DFT results

monoclinic FeZr₂Ge (No. 11) / r2SCAN / average Fe-site bond length (9 nearest neighbors): 2.702 Å